Computed values

We ran HSE06 on Ta<sub>3</sub>B<sub>4</sub> (Immm) and found that its E<sub>f</sub> is -0.88 eV atom⁻¹.

When VWN<sub>2</sub> (P-62m) is calculated with SCAN+rVV10 (remark: doubtful: it includes the strain energy of another functional's geometry), the E<sub>f</sub> is -0.89 eV atom⁻¹.

We ran r²SCAN on Pt2CuAl4 (P4/mmm) and found that its E<sub>f</sub> is -0.83 eV atom⁻¹.

When AuCuGaAl (Cmme) is calculated with PET-OMat-S (machine-learned potential), the E<sub>f</sub> is -0.15 eV atom⁻¹.